Computed values

CH$_3$NC(CH$_3$)NCH on Co(0001) | rev-vdW-DF2 | minimum bond length from adsorbed-species carbon to surface cobalt 1.88 angstrom | minimum bond length from adsorbed-species nitrogen to surface cobalt 1.98 angstrom | d$_{max}$(C-N) within the adsorbate 1.45 angstrom | d_C–C of the adsorbed species 1.49 angstrom